Calculated properties

PBEsol run on Mn₇Al₂O₆ [C2/m] finished: theoretical band gap Eg = 0.0 eV
PBEsol run on Co₄NiCu₅ [Cm], (100) in-plane biaxial strain of +2.4% finished: theoretical band gap Eg = 0.0 eV
PBEsol run on delafossite copper(I) aluminate [R3̄m], under uniaxial strain of -2% in the [0001] direction finished: theoretical band gap Eg = 2.1 eV
HSE12s run on SrCu4Sn2 [I4/mcm], +2.4% biaxial strain in the (001) plane, other dimensions held finished: theoretical band gap Eg = 0.0 eV